Calculated properties

At the HSE06 level, CsLiSnBr4Cl2 (space group C2) shows a shortest Br nearest-neighbour distance of 2.608 Å and a first-shell Br bond distance (max.) of 2.827 Å.
According to r2SCAN, triclinic TlAgNa2Br3Cl3 (space group P1) (remark: doubtful: the cell may not be fully relaxed) has a shortest Br nearest-neighbour distance of 2.733 Å and a first-shell Br bond distance (max.) of 3.066 Å.
According to r²SCAN+D3(BJ), monoclinic SnBr2I2 (space group C2/c) has a shortest Br nearest-neighbour distance of 2.475 Å and a first-shell Br bond distance (max.) of 2.475 Å.
At the r2SCAN level, monoclinic PbAgBr3 (space group Pm) shows a shortest Br nearest-neighbour distance of 2.660 Å and a first-shell Br bond distance (max.) of 3.076 Å.